1. Nb3Ru6In2Ga in Immm, No. 71: LDA (remark: doubtful: it includes the strain energy of another functional's geometry) E_mix (ref. NbRu2Ga and NbRu2In, both Fm-3m) 6.816 meV per atom